{"formula": "α-cristobalite SiO₂(101) surface with 4.9 NH₂/nm²", "case": "band of the antisymmetric deformation of CH3 bonded to N (mixed with the antisymmetric deformation of CH3 bonded to C; 6 modes per cell) at the reacting site after the step N-H* + Hf(NEtMe)4 → N-Hf(NEtMe)3* + HNEtMe, 1.6 nm² supercell", "xc": "r²SCAN+rVV10", "remark": "one of several forms of this termination; the product may have lower forms", "share of the named motion in the band [%]": 69}
{"formula": "Si(111), with one H on each top Si atom", "case": "band of the umbrella of CH3 bonded to N (mixed with the antisymmetric deformation of CH3 bonded to N; 3 modes per cell) at the reacting site after the step Si-H* + Hf(NEtMe)4 → Si-Hf(NEtMe)3* + HNEtMe, 1.2 nm² cell", "xc": "r²SCAN+rVV10", "remark": "the product may have lower forms", "share of the named motion in the band [%]": 73}